Computed values

monoclinic ZrO2 in P21/c, N on O's site next to N on O's site, charge +3, spin 1/2, on the O site with 3 Zr at a mean 2.09 Å and the O site with 3 Zr at a mean 2.09 Å, about C1 symmetry, nucleus: O with 4 Zr at 2.10 to 2.39 Å, 2.72 Å from the atom with the most spin
functional: DD-PBE0 on HSE06 geometries
isotropic ¹⁷O hyperfine coupling a: -3.52 MHz
axial ¹⁷O hyperfine coupling b (A∥ = a + 2b): -1.45 MHz
quadrupole coupling eQVzz/h of ¹⁷O: 0.65 MHz
net spin on the atom (in its Voronoi cell): 0.009 electrons

monoclinic hafnia, Zr–Sc defect pair (Zr_{Hf}–Sc_{Hf}), charge 0, spin 1/2, about C1 symmetry, nucleus: O with 2 Hf at 2.02 to 2.11 Å and 1 Sc at 2.06 Å, 2.77 Å from the atom with the most spin
functional: r²SCAN on HSE06 geometries
remark: in a test radical the isotropic part was over 25% off the all-electron value
isotropic ¹⁷O hyperfine coupling a: -9.92 MHz
axial ¹⁷O hyperfine coupling b (A∥ = a + 2b): -9.28 MHz

α-aluminum oxide in R-3c, Y–F defect pair (Y_{Al}–F_{O}), charge 0, spin 1/2, about C1 symmetry, nucleus: O with 4 Al at 1.85 to 1.96 Å, 3.53 Å from the atom with the most spin
functional: PBEsol on HSE06 geometries
remark: this charge is never the stable one
isotropic ¹⁷O hyperfine coupling a: -72.6 MHz
axial ¹⁷O hyperfine coupling b (A∥ = a + 2b): -3.99 MHz
quadrupole coupling eQVzz/h of ¹⁷O: 1.73 MHz
net spin on the atom (in its Voronoi cell): 0.043 electrons

B1 magnesia, Ti–Ga defect pair (Ti_{Mg}–Ga_{Mg}), charge -1, spin 1, about C2v symmetry, nucleus: O with 4 Mg at 1.90 to 2.11 Å and 1 Ti at 2.16 Å, 2.16 Å from the atom with the most spin, mean of 2 alike
functional: r²SCAN on HSE06 geometries
remark: in a test radical the isotropic part was over 25% off the all-electron value
isotropic ¹⁷O hyperfine coupling a: -0.45 MHz
axial ¹⁷O hyperfine coupling b (A∥ = a + 2b): -2.44 MHz